With WC, we obtain for the (100) face of VRh8 (I4/mmm) (8.0 Å thick) a density of states within about 0.2 eV of the Fermi energy of 1.231 states/eV per atom.

Calculations on a (100) slab of TlInSe (~11 Å thick, indexed on the ordered crystal's axes) with v2-sregTM yield a density of states within about 0.2 eV of the Fermi energy of 0.136 states/eV per atom.

Calculations on the (100) face of UFe2CSi (Cmcm) (5.5 Å thick) with PBEsol (remark: doubtful) yield a density of states within about 0.2 eV of the Fermi energy of 1.607 states/eV per atom, a spin polarization near the Fermi level of 21.37 % and a largest atomic spin magnetic moment of 1.652 Bohr magnetons.

Calculations on the (11-20) face of HfMoN2 (P-6m2) (7.3 Å thick) with r²SCAN yield a density of states within about 0.2 eV of the Fermi energy of 0.548 states/eV per atom.

With PBEsol, we obtain for the (110) face of Ti4AlSb (C2/m) (3.4 Å thick) a density of states within about 0.2 eV of the Fermi energy of 1.470 states/eV per atom.

With PBEsol, we obtain for the (001) face of ScAu3 (Pmmn) (14.9 Å thick) a density of states within about 0.2 eV of the Fermi energy of 0.470 states/eV per atom.

Calculations on the (110) surface of Ti5WMn4 (P4/mmm) (4.2 Å film) with r²SCAN (remark: doubtful) yield a density of states within about 0.2 eV of the Fermi energy of 0.931 states/eV per atom, a spin polarization near the Fermi level of -17.02 % and a largest atomic spin magnetic moment of 3.251 Bohr magnetons.

With PBEsol, we obtain for the (100) face of MnCoGa (I4mm) (5.9 Å thick) a density of states within about 0.2 eV of the Fermi energy of 0.671 states/eV per atom, a spin polarization near the Fermi level of -9.24 % and a largest atomic spin magnetic moment of 3.646 Bohr magnetons.